When A15 Nb3Ga (space group Pm-3n) (r2SCAN structure) is calculated with PBEsol (remark: the lattice has imaginary phonons at 295 K in one or more functionals), the ⟨vF⟩ is 3.03 ×10⁵ m/s.
When the recoil ejection of Br from the surface of Si(100)-(2×1), with one H on each dimer atom, then modified (H replaced by Br: 6.8 per nm²) (kick along the outward normal to the Br atom, which has 1 Br-Si bond to the surface and is outermost, 1.18 nm² cell at 0 K, one trajectory after a recoil of 4.862 eV) is calculated with r²SCAN molecular dynamics, the backward pull on the Br atom 16.17 fs into the trajectory is 2.33 eV/Å, the backward pull on the Br atom 34.9 fs into the trajectory is 2.22 eV/Å, the backward pull on the Br atom 53.61 fs into the trajectory is 1.97 eV/Å, the backward pull on the Br atom 81.43 fs into the trajectory is 1.40 eV/Å and the backward pull on the Br atom 121.18 fs into the trajectory is 0.34 eV/Å.
When the aqueous-phase hydrolysis of the In-P linkage by water in the In(OH)2(H2O)-PH2 cluster representing InP (hydrolysis in pure water, 2 additional explicit water molecules) is calculated with r²SCAN-D4/SMD//B3LYP-D4 (remark: this method missed its lab check; includes the metal's uptake of water; the metal may hold too few waters), the ΔGRC relative to isolated reactants (T = 25 °C) is -12.7 kJ/mol, the ΔG‡ of the first step (H transfer) measured from the separated reactants at 25 °C is 66.6 kJ/mol, the ΔG of INT relative to isolated reactants at 25 °C (bond uncleaved, no new non-water ligand on the metal) is 22.7 kJ/mol, the Gibbs free energy change ΔG on going from the separated reactants to the second TS (In–P scission) at 25 °C is 37.6 kJ/mol and the Gibbs free energy of the product complex relative to the separated reactants at 25 °C is 36.2 kJ/mol.
We ran r²SCAN with semicore states on an O atom (bonded to 1 In and 2 Ga at 1.83 to 2.15 Å) in low-density amorphous InGaZnO4 (4.75 g/cm³) (sample 8, generated by quenching, no defect introduced) (remark: such values missed their lab check; a learned potential made the glass) and found that its ¹⁷O quadrupole coupling C_Q (eQV_zz/h) is 4.90 MHz.
We ran RPBE on r²SCAN geometries on a recoiling O atom in HfO2 (monoclinic baddeleyite structure, axes a < b < c, β = 99°, bonded to 4 Hf, 192-atom cell at 0 K, kicked about 3° off [010], 48° from pointing at a bonded neighbour, on a line that passes 0.4 Å from the O atom 2.7 Å ahead, one trajectory after a recoil of 24.8 eV) (remark: not checked against measurements; may be off, as a trajectory didn't conserve energy well) and found that its maximum potential energy along the trajectory relative to the perfect crystal is 18.04 eV.
When the etch step (*O)2SiF(OH) + HF(g) + HF(g) → (*O)SiF2(OH) + *OH + HF(g) (HF breaking the Si-O back bond, with a second HF as the proton's relay) on silanol-terminated alpha-quartz SiO2 (0001) surface, 9.7 OH nm⁻², all geminal (lateral cell area of 1.44 nm²) is calculated with RPBE//r²SCAN+rVV10 (remark: r2SCAN+rVV10 missed its lab check on barriers; a higher saddle may lie on the way; the saddle may be that of another motion), the activation energy Ea, referenced to the adsorbed state is 1.90 eV, the transition-state energy vs. reactants at infinite separation is 1.23 eV, the Ea,rev (from the adsorbed products) is 1.16 eV and the effective activation energy Ea,eff (largest uphill climb from any state to a later one, desorption included) is 2.14 eV.
We ran B2GP-PLYP-D3(BJ)//ωB97X-D3(BJ) on the gas-phase dissociative electron attachment e⁻ + PH(SiH3) → P(SiH3)⁻ + H (remark: not checked against measurements) and found that its thermochemical threshold Eth(0 K) is 1.62 eV.
We ran r²SCAN+rVV10 on an Cu adatom on suspended graphene with a V4 vacancy (a C atom plus its three nearest neighbours) (remark: not checked against measurements; the atom falls into the opening, which then holds it; leaving the opening costs more) and found that its energy barrier for passing through the monolayer from the landing site is 0.00 eV.
We ran PBE0-D3(BJ)//ωB97X-D3(BJ) on the gas-phase dissociative electron attachment e⁻ + AsCl2(NHMe) → AsCl2 + NHMe⁻ (remark: not checked against measurements) and found that its thermochemical threshold Eth(0 K) is 2.41 eV.
When ZrI4 adsorbed on Si-terminated ZrSi2(021) (axes c < a < b) is calculated with RPBE//rev-vdW-DF2 (remark: the same calculation in rev-vdW-DF2 missed its lab check; some starts fell apart, so it may be short-lived), the adsorption energy ΔE_ads (exothermic negative) is -0.61 eV and the formation energy (reference species: Zr(s), HI(g), H2(g)) is -5.68 eV.
We ran a collision-limit estimate on ωB97M-V//PBE0-D3(BJ) on the gas-phase reaction Si(NMe2)3(NEt2) → Si(NMe2)2(NEt2) + NMe2 (remark: not checked against measurements) and found that its upper bound on log10(k∞/s⁻¹) at 200 °C is -25.4, its upper bound on log10(k∞/s⁻¹) at 300 °C is -17.3 and its upper bound on log10(k∞/s⁻¹) at 400 °C is -11.7.
When gaseous BH(CO) (name: carbonylhydridoboron) is calculated with ωB97M-V//ωB97X-D3(BJ) (remark: not checked against measurements), the vertical ionisation energy (VIE) is 9.45 eV, the adiabatic ionization potential is 9.21 eV, the electron affinity (vertical) is 0.93 eV, the AEA is 1.06 eV and the vertical electron detachment energy of the anion is 1.13 eV.
When the conversion of adsorbed CH3NC(CH3)O and adsorbed oxygen into adsorbed CH3C(O)NCH2 and adsorbed OH on Ru(0001) is calculated with harmonic transition-state theory on r²SCAN+rVV10//rev-vdW-DF2 (remark: the same calculation in rev-vdW-DF2 missed its lab check on barriers), the log10 k_fwd (s⁻¹ per site, unit coverages) at 200 °C is -1.9, the log10 k_fwd (s⁻¹ per site, unit coverages) at 300 °C is 0.6, the log10 k_fwd (s⁻¹ per site, unit coverages) at 400 °C is 2.4 and the lg(k_rev/s⁻¹) at 300 °C, site-normalised, unit coverages is 4.3.
When the etch step (*N)2(*NH)Si(OH) + H2O(g) → (*N)2Si(OH)2···*NH2 (H2O adding across the Si-N back bond (to *NH), with a neighbouring group of the surface as the proton's relay) on (0001) surface of β-Si3N4 terminated by NH2 (6.0 nm⁻²) and NH (6.0 nm⁻²) (periodic slab with a lateral area of 1.50 nm²) is calculated with HSE06-D3(BJ)//r²SCAN+rVV10, the calculated E_gap (thin slab, incl. surface states, before reaction) is 4.39 eV, the highest occupied level of the slab relative to the vacuum level before reaction is -5.08 eV, the E_LUMO (slab, before reaction, vs. vacuum) is -0.69 eV, the calculated band gap of the thin slab at the transition state, including surface states is 4.05 eV and the calculated energy gap Eg of the thin slab with its surface states after reaction, before product desorption is 4.31 eV.
When a free-standing (100) slab, 0.39 nm thick, of Pt (space group Fm-3m) (2 ML, T = 300 K, I ∥ [011]) is calculated with r²SCAN on rescaled PBEsol geometries (remark: not checked against measurements), the ballistic electrical conductance per unit width with a rigid -0.2 eV shift of the Fermi level is 5.88 G₀/nm, the ballistic electrical conductance per unit width with a rigid -0.1 eV shift of the Fermi level is 6.66 G₀/nm, the ballistic electrical conductance per unit width with a rigid +0.1 eV shift of the Fermi level is 8.92 G₀/nm and the ballistic electrical conductance per unit width with a rigid +0.2 eV shift of the Fermi level is 8.54 G₀/nm.
When gaseous SnHEt2 (name: diethylhydridotin) is calculated with binary-encounter-Bethe (BEB) theory on Hartree-Fock orbitals with an ωB97M-V threshold (remark: not checked against measurements), the kiz (Maxwellian, Te = 2 eV) is 8.2e-16 m³/s, the kiz (Maxwellian, Te = 3 eV) is 4.9e-15 m³/s, the kiz (Maxwellian, Te = 5 eV) is 2.6e-14 m³/s and the kiz (Maxwellian, Te = 10 eV) is 1.2e-13 m³/s.
When P in place of one Co atom 3.8 Å below the Si-terminated CoSi2(111) surface is calculated with RPBE on rescaled rev-vdW-DF2 geometries (remark: the same calculation in rev-vdW-DF2 missed its lab check on pure metals; the thin clean slab is slightly more stable with its upper planes slid), the reaction energy for substituting P for Co, consuming PH3(g) and releasing 3/2 H2(g) and ferromagnetic Co(s) is 1.64 eV.
When an Ag_Ti center in N1 Ti1 (space group Fm-3m) is calculated with RPBE on r²SCAN geometries (remark: not checked against measurements), the heat of solution of silver (references: bulk Ag and bulk Ti) is 6.42 eV.
We ran r2SCAN on a Sn_W center in Si2 W1 (space group I4/mmm) and found that its Bader charge on Sn is 0.50 e, its magnetic moment on the Sn atom is 0.0 μ_B, its V_rel is 11.5 Å^3, its nearest Sn–Si separation is 2.72 Å and its nearest Sn–W separation is 3.20 Å.
We ran transition-state theory on rev-vdW-DF2//r²SCAN+rVV10 on H2 adsorbed on a full inhibitor layer of acetylacetone (enol) (bound by Hacac + OH* → C5H7O2* + H2O; 2.8 per nm²) on Cu2O(100) with 5.6 bridging OH per nm² (a model of copper's native oxide) (1.43 nm² cell, gas at 10 Pa) (remark: r2SCAN+rVV10 missed its lab check on layers' densities and losses) and found that its log10(θ) at adsorption-desorption equilibrium for the intact molecule, 250 °C, reactions ignored is -7.4.
When the reaction HfCl4 → HfCl3* + Cl* at a full inhibitor layer of CF3COOH (bound by CF3COOH → C2O2F3* + ½ H2; 6.1 per nm²) on bare Cu(111) (1.48 nm² cell, gas at 10 Pa) is calculated with transition-state theory on optB88-vdW//r²SCAN+rVV10 (remark: not checked against measurements; the inhibitors move aside, over an unknown barrier; the top may be a constrained point on the way into the layer; with estimated vibrations), the log₁₀ of the net reaction rate per surface site (s⁻¹) at 150 °C, side reactions ignored is -19.2, the log₁₀ of the net reaction rate per surface site (s⁻¹) at 250 °C, side reactions ignored is -15.5 and the log₁₀ of the net reaction rate per surface site (s⁻¹) at 350 °C, side reactions ignored is -13.0.
We ran B2GP-PLYP-D3(BJ)//ωB97X-D3(BJ) on the gas-phase dissociative electron attachment e⁻ + Nb(vinyl)F4 → NbF4⁻ + C2H3 (remark: not checked against measurements) and found that its thermochemical threshold Eth(0 K) is 1.21 eV.
We ran HSE06 ΔSCF on an O atom (bonded to 2 Al at 1.69 to 1.74 Å with an angle of 143°; 1.6 Å into the amorphous Al2O3 from the interface) in a stack of Al2O3 on InAs(001) with In termination (remark: atoms' shifts narrowly missed their lab check; one small model of the interface) and found that its O 1s CLS vs. mean BE inside a-Al2O3 is -1.46 eV.
When the reaction [C5H7O2]* + Hf(NMe2)4 → NMe2* + [C5H7O2]Hf(NMe2)3* (Hf(NMe2)4 = tetrakis(dimethylamido)hafnium) at a full inhibitor layer of acetylacetone (enol) (bound by Hacac + OH* → C5H7O2* + H2O; 2.0 per nm²), less one molecule per cell, on amorphous TiO2 with 4.1 OH per nm² (1.46 nm² cell, gas at 10 Pa) is calculated with transition-state theory on optB88-vdW//r²SCAN+rVV10 (remark: not checked against measurements; from a constrained structure, not a true saddle; one patch of a glass that a learned potential made; the product can fall back, so it assumes a further step that takes 1 s; with estimated vibrations), the log₁₀ of the net reaction rate per surface site (s⁻¹) at 150 °C, side reactions ignored is -4.7, the log₁₀ of the net reaction rate per surface site (s⁻¹) at 250 °C, side reactions ignored is -5.9 and the log₁₀ of the net reaction rate per surface site (s⁻¹) at 350 °C, side reactions ignored is -8.2.